At the r2SCAN meta-GGA level, BaCu₄S₃ [Pnma, No. 62] shows an energy above hull (E_hull) of 10 meV/atom, a cohesive energy per atom of 4.10 eV per atom and a density of 5.54 g/cc.

At the r2SCAN meta-GGA level, the 99Ru Mössbauer spectrum of Ca₂MgRu₂ [Immm, No. 71] shows an isomer shift (IS) at the Ru site relative to Ru metal of 0.15 mm/s, a quadrupolar coupling constant at the Ru nucleus of 1.48 mm/s, a zz component of the Ru electric-field-gradient tensor in its principal axis system of 19.0 ×10²¹ V/m² and a ruthenium electric field gradient (EFG) asymmetry parameter of 0.05.

At the r2SCAN meta-GGA level, VMoNi₆ [Pmm2, No. 25] shows a ⟨ε_2^inter⟩ (800–2500 nm) of 46.

At the r2SCAN meta-GGA level, TiNb₁₄Ir [Cmmm, No. 65] shows an absolute value of the spin moment μ_S at the Ti site (SOC included) of 0.43 μB and a total spin magnetization with SOC of 1.03 μB per formula unit.

At the r2SCAN meta-GGA level, Pt₃Cu₅ [Cmmm, No. 65] shows a 450 nm reflectance of 56 %, a 550 nm reflectance of 63 %, a 633 nm reflectance of 63 % and a 650 nm reflectance of 63 %.

At the r2SCAN meta-GGA level, tetragonal SRO [I4/mcm, No. 140] shows a Bader volume averaged over Sr sites of 15.4 Å^3, a Bader volume averaged over Ru sites of 10.4 Å^3 and a Bader volume averaged over O sites of 11.6 Å^3.

According to r2SCAN+rVV10, Sr₂Sn₂As₂P [C2/m, No. 12] has a L* value of 67, a CIE a* of 0.00, a b* coordinate in CIELAB colour space of -3 and a CIELAB chroma C* of 3.

At the r2SCAN meta-GGA level, Ba₂PdIrO₆ [C2/m, No. 12] shows a magnetic moment of 0.00 μ_B/atom.

At the r2SCAN meta-GGA level, FePt₄ [I4/m, No. 87] shows a ⟨ε_2^inter⟩ (800–2500 nm) of 61.

At the r2SCAN meta-GGA level, TaRhGa [P6₃/mmc, No. 194] shows an average QTAIM charge of Ta of 1.03 e, an average QTAIM charge of Rh of -1.07 e and an average QTAIM charge of Ga of 0.03 e.

According to r2SCAN meta-GGA, Cu₄ZnFeGe₂S₈ [Amm2, No. 38] has a shortest Ge–S bond length of 2.26 Å, a shortest Cu–S bond length of 2.28 Å, a shortest Fe–S bond length of 2.32 Å and a shortest Zn–S bond length of 2.35 Å.

At the r2SCAN meta-GGA level, LaNiSn₃ [Cmmm, No. 65] shows a Sn 5s orbital occupancy per atom of 1.4, an occupied Sn 5s band centre relative to E_F of -7.64 eV, a Sn 5p orbital occupancy per atom of 2.7 and an occupied Sn 5p band centre relative to E_F of -2.93 eV.